With r²SCAN, we obtain for AlBiMg₂O₆ (R3) a Frohlich constant for electrons of 1.37, a polaronic binding energy of a conduction electron of 108 meV, an electron-polaron mass m_pol of 0.59 m₀, a valence-band Fröhlich constant of 4.24, an Eb (hole polaron) of 352 meV and an averaged LO-phonon energy ELO of 78 meV.
Calculations on HfLa₂O₅ (Cmcm) with r²SCAN yield a Frohlich constant for electrons of 2.22, a polaronic binding energy of a conduction electron of 156 meV, an electron-polaron mass m_pol of 0.94 m₀, a valence-band Fröhlich constant of 4.62, an Eb (hole polaron) of 339 meV and an averaged LO-phonon energy ELO of 68 meV.
With r²SCAN+rVV10 and r²SCAN, we obtain for S₂SeY₂ (Immm) a Frohlich constant for electrons of 1.41, a polaronic binding energy of a conduction electron of 53 meV, an electron-polaron mass m_pol of 0.62 m₀, a valence-band Fröhlich constant of 1.76, an Eb (hole polaron) of 66 meV and an effective mass of the hole polaron of 1.0 m₀.
With r²SCAN+rVV10 and r²SCAN, we obtain for Ba3YSb3 (C2/c) a Frohlich constant for electrons of 0.915, a polaronic binding energy of a conduction electron of 16 meV, an electron-polaron mass m_pol of 0.52 m₀, a valence-band Fröhlich constant of 0.597, an Eb (hole polaron) of 10 meV and an effective mass of the hole polaron of 0.22 m₀.